Compound; Case; Functional; Remark; Result
protolysis reaction YCl3(g) + HN(CH3)2(g) → Y(N(CH3)2)Cl2(g) + HCl(g); -; collision-limit rate theory on r2SCAN-D4//ωB97X-D3(BJ); "the same calculation in ωB97M-V missed its lab check on rates; no saddle was found, and the real rate may be far lower; the pair may be trapped as a complex"; "common logarithm of an upper bound on the second-order rate coefficient in cm³ molecule⁻¹ s⁻¹ at 100 °C in the infinite-pressure limit -25.0; common logarithm of an upper bound on the second-order rate coefficient in cm³ molecule⁻¹ s⁻¹ at 200 °C in the infinite-pressure limit -21.9; common logarithm of an upper bound on the second-order rate coefficient in cm³ molecule⁻¹ s⁻¹ at 300 °C in the infinite-pressure limit -19.8; common logarithm of an upper bound on the second-order rate coefficient in cm³ molecule⁻¹ s⁻¹ at 400 °C in the infinite-pressure limit -18.3"
amorphous SiO2 with 4.1 OH/nm²; "band of the O-H stretch of hydrogen-bonded OH bonded to Si (the 3rd highest in wavenumber of 3 such; one mode per cell) at the reacting site after the step O-H* + SiMe3(NEt2) → O-SiMe2(NEt2)* + CH4, 1.5 nm² cell"; PBEsol; "such values missed their lab check in r2SCAN+rVV10; one small patch, and a learned potential made the glass; the product may have lower forms"; vibrational frequency in the harmonic approximation 2070 cm-1
clean (101) face of TiO2 in the anatase structure; "O atom (bonded to C, and to Ti of the surface; accepting an H bond from O) of intact adsorbed acetylacetone (enol), coverage 0.86 per nm²"; r2SCAN on r2SCAN+rVV10 geometries; -; "Bader charge on O in the ground state -1.23 e; atoms-in-molecules (AIM) charge on O with the core vacancy present and its charge counted -0.75 e; number of electrons gained by the adsorbate on core-hole formation from Bader analysis, which overestimates the charge transfer 0.13"
monoclinic hafnium(IV) oxide; pair made of a Sc substitutional on Hf and a Sc substitutional on Hf (ScHf–ScHf), charge -1, spin 1/2, about C1 symmetry, nucleus: Sc with 7 O at 2.06 to 2.33 Å, part of the defect, 2.17 Å from the atom with the most spin; DD-PBE0 on HSE06 geometries; "transition-metal guests' couplings missed their lab check; this charge is never the stable one"; "scandium-45 isotropic hyperfine constant -12.8 MHz; b(⁴⁵Sc) (where A∥ = a + 2b) -0.26 MHz"
SiI3* on NiSi(010) (Ni/Si termination, cell with b < a < c); -; rev-vdW-DF2; "an adsorbate has partly split; some starts fell apart, so it may be short-lived"; "shortest I-Ni distance (adsorbate I, surface Ni) 2.61 angstrom; nearest-neighbor distance from adsorbate Si to surface Si 2.40 angstrom; shortest I-Si distance (adsorbate I, surface Si) 2.73 angstrom; longest I-Si bond length in the adsorbate 3.06 angstrom"
amorphous InGaZnO4 (cooled at 3 K/ps); "O atom (bonded to 2 In, 1 Ga and 1 Zn; 2.70 Å from the defect) at an O vacancy with one H 3.4 Å away (charge -1; as H on metal; the missing O was bonded to 2 Ga and 2 Zn; the metals nearest to the vacant site are Zn at 1.3 Å, Zn at 1.6 Å, Ga at 2.3 Å, In at 2.8 Å and Ga at 3.2 Å)"; r²SCAN; "such values missed their lab check; a learned potential made the glass; it may ionize in a larger cell; metals trap two of the electrons, and in HSE06 such forms are almost never as stable as charge +1"; "¹⁷O quadrupolar coupling constant C_Q 3.71 MHz; quadrupolar asymmetry parameter ηQ 0.05"
Si(100)-2×1 fully terminated by H–Si–Si–H dimers; reaction Si-H* + B(OEt)3 → Si-B(OEt)2* + EtOH (ligand exchange on a hydrogen-ended surface), 1.18 nm² cell; transition-state theory on rev-vdW-DF2//r2SCAN+rVV10; not checked against measurements; "log10 of the rate constant (s⁻¹) for reaction from the adsorbed state at 100 °C -12.3; log10 of the rate constant (s⁻¹) for reaction from the adsorbed state at 200 °C -6.9; log10 of the rate constant (s⁻¹) for reaction from the adsorbed state at 300 °C -3.5; log10 of the rate constant (s⁻¹) for reaction from the adsorbed state at 400 °C -1.0"
aqueous Ge(SiH3)(OH)F-SiH3; before any attack on the bond shown by the dash; B3LYP-D4/C-PCM; -; Ge–Si(leaving group) distance 2.404 angstrom
hexagonal germanium(IV) oxide; pair made of a F substitutional on O and an Y substitutional on Ge (FO–YGe), charge -2, atom: O with 1 Ge at 1.70 Å and 1 Y at 2.12 Å, 2.1 Å from the defect; r²SCAN; -; "ground-state Bader charge of O -1.29 e; defect-induced change in the Bader charge on oxygen -0.03 e"
NH2 adsorbed at Ir(111) with 2.5 nm⁻² of pre-adsorbed Me-amd; 1.61 nm² cell, Me-amd: N,N'-dimethylacetamidinate; optB88-vdW//rev-vdW-DF2; the same calculation in rev-vdW-DF2 missed its lab check on clean surfaces; ΔE_form (ref. NH3(g) and H2(g)) -0.17 eV
β-Si3N4(10-10) termination carrying 4.5 NH2 + 4.5 NH per nm²; "surface N atom (bonded to 2 H and Si, and to Zn of the adsorbate; donating 2 H bonds to N; level with the adsorbate-free surface's top heavy atom) beside intact adsorbed ZnEt2, coverage 0.76 per nm²"; r2SCAN+rVV10; -; "d_N-H 1.02 angstrom; d_N-Si 1.76 angstrom; interatomic distance of the N-Zn bond (substrate to adsorbate) 2.16 angstrom; min. donated HB length (H···N) 1.98 angstrom"
distorted cubic TaN(100) without adsorbates; "surface Ta atom (bonded to H and 5 N; 0.5 Å below the adsorbate-free surface's top heavy atom) beside reacted HI (split into I (on Ta) and H (on Ta)), coverage 0.65 per nm²"; PBEsol ΔSCF on r2SCAN+rVV10 geometries; "its lab check passed, but had no case like this; the thin slab distorts; the surface is metastable, as it has a lower form; the slab is probably too thin, so it may be 0.4 eV off; other products may be lower"; Ta 4f7/2 binding energy shift relative to the substrate peak -0.31 eV
(2×2)-O/Ru(0001) (0.25 ML, hcp hollow); Cl atom (bonded to W, and to 2 Ru of the surface) of intact adsorbed WCl5, coverage 0.99 per nm²; r2SCAN ΔSCF on r2SCAN+rVV10 geometries; its lab check passed, but had no case like this; Cl 2p3/2 binding energy (referenced to the Fermi level, calibrated to one measured line) 198.88 eV
O-vacancy defect near the interface of an amorphous Hf0.5Zr0.5O2 film on amorphous SiO2; 0.3 Å into the amorphous Hf0.5Zr0.5O2 from interface 1, total charge 0, reaction: the O vacancy + H2 → 2 H on its cations; r2SCAN+rVV10; "one path at one site in one model; the H2 is bound to the site; not checked against measurements"; Ea,rev 1.25 eV
gaseous GaMe2(tBu); name: (tert-butyl)dimethylgallium; binary-encounter-Bethe (BEB) theory on G0W0 levels//ωB97X-D3(BJ); not checked against measurements; electron energy at the ionization cross section maximum 72 eV
m-zirconium(IV) oxide; pair made of a Mg substitutional on Zr and a Ta substitutional on Zr (MgZr–TaZr), charge 0, spin 1/2, about C1 symmetry, nucleus: Mg with 6 O at 2.08 to 2.24 Å, part of the defect, 2.18 Å from the atom with the most spin; PBEsol on HSE06 geometries; "this charge is never the stable one; the sign means little, as η is near 1"; magnesium-25 quadrupole coupling constant eQV_zz/h -4.03 MHz
hexagonal lanthanum sesquioxide; pair made of an Al substitutional on La and a La monovacancy (AlLa–VLa), charge -3, atom: O with 1 Al at 1.78 Å and 3 La at 2.45 to 3.06 Å, 1.8 Å from the defect; PBEsol ΔSCF on r2SCAN geometries; such values missed their lab check; "ΔEB(O 1s) relative to the same site in the perfect lattice -0.19 eV; O 1s XPS chemical shift vs. the mean of all oxygen sites in the defect-free crystal -0.06 eV"
surface obtained by adding 13.7 H atoms per nm² to bare Cu(111); recoil ejection of CuH from the surface, kick along the outward normal to the group CuH as a whole with ligands that it shared with its neighbours, which has 9 Cu-Cu, 2 Cu-H and 2 H-Cu bonds to the surface and whose Cu lies 0.79 Å below the highest atom, 0.66 nm² cell at 0 K, one trajectory after a recoil of 5.716 eV, the departing fragment being the kicked atoms with any ligands that hung on them, less any that have broken away; r2SCAN molecular dynamics; -; "highest inward force on the departing fragment 2.37 eV/Å; fragment rise at F_max 1.84 angstrom"
Al(CH3)2Cl adsorbed on Al/Co-terminated CoAl(110) precovered with 6.6 CH3 per nm²; 0.91 nm² cell; rev-vdW-DF2; "the layer rearranges into a higher form than its reference, and a lower one may exist; an adsorbed state may be short-lived"; "shortest Al-Co distance (adsorbate Al, surface Co) 2.49 angstrom; nearest-neighbor distance from adsorbate Al to surface Al 3.13 angstrom; shortest Cl-Al distance (adsorbate Cl, surface Al) 2.59 angstrom; longest Al-C bond length in the adsorbate 2.01 angstrom; d_Al–Cl of the adsorbed species 2.39 angstrom"
intermediate in the aqueous oxidation of the Al-P bond of Al(OH)2(H2O)-PH2 (a cluster model of AlP) by Br2; "3 further explicit waters, etchant at 1 mol/L, multistep oxidation; at this point: with the bond whole and no new group other than water on the metal after the oxidant has split"; ωB97M-V/SMD//B3LYP-D4; -; "Wiberg bond order between the central Al and the leaving P 0.44; intrinsic atomic orbital (IAO) charge on the Al center 1.39 e; IAO-derived partial atomic charge on the P being displaced 0.40 e"
I-doped In2O3 (Ia-3, 9.5×10²⁰ cm⁻³, 2.08% of O sites substituted); periodic array of neutral dopants, at the undoped r2SCAN lattice, no spin-orbit coupling; TASK on r2SCAN geometries; not checked against measurements; Fermi level relative to the conduction band minimum of the undoped host at the same electron concentration with a jellium background 1.119 eV
gas-phase dissociative ionization e⁻ + TiCp(NMe2) → TiCp + NMe2⁺ (rearranged) + 2 e⁻; -; PBE0-D3(BJ)//ωB97X-D3(BJ); "not checked against measurements; a ground state's spin is unsure"; thermodynamic energy threshold E_thr at 0 K 9.46 eV
HfAl2O5 with an amorphous structure; reaction Al-O + H2 → Al-H + H-O of one molecule with one Al-O bond, at one 1.8 Å bond picked for a low transition state, with the attacked Al bonded to 4 O, and the leaving O to 3 Al at angles of 120° and 131° to the bond; r2SCAN+rVV10; "this method missed its lab check on reaction energies; a learned potential made the glass; other bonds change too; the search is unsure in glasses with a metal; includes a lasting rearrangement of the glass"; "ΔG of reaction at 25 °C, 1 bar per gas 1.15 eV; ΔG of reaction at 400 °C, 1 bar per gas 1.65 eV; ΔG of reaction at 900 °C, 1 bar per gas 2.33 eV"
the aqueous cleavage of the Si-N bond of Si(NHSiH3)2F-NHSiH3 (a cluster model of silicon nitride) by water (helped by acetic acid); 3 further explicit waters, etchant at 1 mol/L, associative path; ωB97M-V/SMD//B3LYP-D4; this method missed its lab check; "electronic energy of the third intermediate (an adduct) with respect to the isolated reactants -60.3 kJ/mol; electronic energy of the fourth saddle point (Si–N dissociation step) relative to the separated-reactant asymptote -45.6 kJ/mol; electronic energy of the post-reaction complex with respect to the separated reactants -61.1 kJ/mol"